According to r2SCAN meta-GGA, Ti3AlB4N2(0001) surface (space group P6_3/mmc) has a surface formation energy of 3.03 J/m^2.

At the r2SCAN meta-GGA level, V5Ge3(11-21) surface (space group P6_3/mcm) shows a surface formation energy of 1.93 J/m^2.

According to r2SCAN meta-GGA, gamma2-AuZn3(210) surface has a surface formation energy of 0.98 J/m^2.

At the r2SCAN+rVV10 level, Cs2(N3)I(101) surface (space group I4/mmm) shows a surface formation energy of 0.28 J/m^2.

According to r2SCAN meta-GGA, La3Mg3Ni2Rh(21-30) surface (space group P-62m) (ISPIN = 1) has a surface formation energy of 0.93 J/m^2.

At the r2SCAN+rVV10 level, Cs2Cd3S4(123) surface (space group Ibam) shows a surface formation energy of 0.43 J/m^2.

At the r2SCAN+rVV10 level, KLaTeSe(10-14) surface (space group R3m) shows a surface formation energy of 0.42 J/m^2.

According to r2SCAN meta-GGA, a (001) slab of Ba5Nb2O9(O2) (space group Cmcm) has a surface formation energy of 0.59 J/m^2.

According to r2SCAN meta-GGA, La5Si3(112) surface (space group I4/mcm) has a surface formation energy of 0.87 J/m^2.

According to r2SCAN+U+rVV10, metavanadic acid(001) surface (space group P2_1/c) has a surface formation energy of 0.31 J/m^2.

According to r2SCAN meta-GGA, kesterite-type copper magnesium tin selenide(110) surface has a surface formation energy of 0.75 J/m^2.

According to r2SCAN meta-GGA, CaAg2V4O12(100) surface (space group P4/nbm) has a surface formation energy of 0.61 J/m^2.

According to r2SCAN meta-GGA, Pb5Hf4ZrO15(01-12) surface (space group R3m) has a surface formation energy of 1.23 J/m^2.

At the r2SCAN meta-GGA level, the (01-15) surface of Ca2Ir5Ga2 (space group R-3m) shows a surface formation energy of 1.72 J/m^2.

At the r2SCAN+rVV10 level, CsTaWN4(11-20) surface (space group P6_3) shows a surface formation energy of 1.47 J/m^2.

At the r2SCAN meta-GGA level, the (101) surface of Ru3Rh (space group Amm2) shows a surface formation energy of 3.01 J/m^2.